| Crystal | Symmetry | System | observed | Functional | Remark | Result |
|---|---|---|---|---|---|---|
| W2CoNi | Pmmm | on the lattice of W2PtNi | - | PBE | - | mean distance to the closest neighbouring atom 2.688 Å; average nearest-neighbor distance at the 12-coordinate Co site 2.740 Å |
| In3GaN3As | Pm | -3.6% uniaxial strain along [100], other dimensions held | - | LDA | - | D(E) averaged from about 0.2 eV below to about 0.2 eV above E<sub>F</sub> 0.108 states/eV per atom; E<sub>strained</sub> − E<sub>unstrained</sub> 16.15 meV atom⁻¹; stress along the uniaxial loading direction (positive for tension) -8.772 GPa |
| hexagonal Mo<sub>2</sub>Hf<sub>2</sub>CN<sub>3</sub> | P-6m2 | - | - | PBEsol | - | a 2.973 Å; c 11.36 Å; ρ 11.51 g/cm^3; mean distance to the closest neighbouring atom 2.221 Å |
| tetragonal MoWO<sub>6</sub> | P4mm | - | - | SevenNet-l3i5 (machine-learned potential) | - | volume 15 Å³ per atom |
| BiSc<sub>2</sub>SbSe<sub>4</sub>Te<sub>2</sub> | - | atomically thin sheet | - | PBEsol | doubtful | ionization potential (IP) 4.6 eV |
| cubic ZrSiO<sub>4</sub> | F-43m | on the lattice of TiSiO4 | - | PBEsol | - | computed smallest valence-to-conduction band gap at the same k-point 5.133 eV |
| tetragonal SrBaF<sub>4</sub> | P4/nmm | - | - | PET-MAD-S 1.6 (machine-learned potential) | - | bulk modulus 66 GPa |
| 4H-SiC | P6<sub>3</sub>mc | started as P63mc (form 1) | band gap 3.26 eV (4H, 300 K) | GW (G0W0@PBE) | - | computed energy gap 3.1 eV |
| A15 V3Ga | Pm-3n | at 4 GPa | - | PBE | - | electronic density of states at the Fermi level N(E<sub>F</sub>) 2.114 states/eV per atom |
| hexagonal InAlSn<sub>4</sub>N<sub>2</sub> | P-6m2 | - | - | LDA | - | enthalpy of formation 0.3 eV/atom |
| rhombohedral Ga<sub>3</sub>InO<sub>6</sub> | R3 | -2.4% biaxial strain in the (0001) plane | - | PET-OMAD-S (machine-learned potential) | - | volume 10 Å³ per atom |
| trigonal CuLi<sub>2</sub>Cl<sub>3</sub> | P-3m1 | - | - | r²SCAN | - | computed energy gap 3.1 eV |